Computed values

CaYAsS (space group R3m, no. 160) was studied in r2SCAN, where its elastic constant (C11) equals 129 GPa, its elastic constant (C12) equals 34.3 GPa, its elastic constant (C13) equals 38.7 GPa, its elastic constant (C33) equals 115 GPa, its elastic constant (C44) equals 51.3 GPa and its elastic constant (C14) equals 8.1 GPa.
ordered Sr0.75Ca0.25S (space group Cmmm, no. 65) was studied in r2SCAN+rVV10, where its elastic constant (C44) equals 29.0 GPa, its elastic constant (C55) equals 54.8 GPa and its elastic constant (C66) equals 29.2 GPa.